DFT results

Formula  System  Theory  Remark  Result
amorphous In-Ga-Zn oxide (In:Ga:Zn = 2:1:3)  Zn atom (bonded to 4 O; 3.68 Å from the defect) at an O vacancy (charge 0; the missing O was bonded to 3 In and 1 Zn; nearest metals In at 2.2 Å, In at 2.3 Å, Zn at 2.4 Å, Zn at 3.2 Å and Zn at 3.2 Å)  r²SCAN  such values missed their lab check; a learned potential made the glass; it may ionize in a larger cell; includes a lasting rearrangement of the glass  ⁶⁷Zn quadrupole coupling constant (C_Q) -19.9 MHz; EFG tensor asymmetry 0.06
non-crystalline In-Zn oxide of metal composition In:Zn = 1:2  O atom (bonded to 2 In and 3 Zn at 2.11 to 2.21 Å), quenched sample no. 3, free of defects  r²SCAN  such values missed their lab check; a learned potential made the glass  C_Q(¹⁷O) -1.70 MHz; EFG tensor asymmetry 0.59